crystal	space group	theory	remark	energy of mixing from PdTa2S4Se2 and PdTa2S4Te2 in the C2/m structure [meV/atom]
monoclinic PdTa2S4TeSe	Cm	DFT-LDA	doubtful: it includes the strain energy of another functional's geometry	0.959